{"formula": "reaction Ru(Me-amd)2(CO)* → Ru(Me-amd)2* + CO* on Ru(10-11)", "case": "Me-amd: N,N'-dimethylacetamidinate", "xc": "r²SCAN+rVV10//rev-vdW-DF2", "remark": "this method puts whole depositions too far uphill", "reaction energy (each species adsorbed separately) [eV]": -0.57}
{"formula": "dissociation of adsorbed CH3CH2OH into adsorbed CH3CH2O and H on Mo(110)", "xc": "optB88-vdW//rev-vdW-DF2", "remark": "not checked against measurements", "reaction energy (each species adsorbed separately) [eV]": -1.63}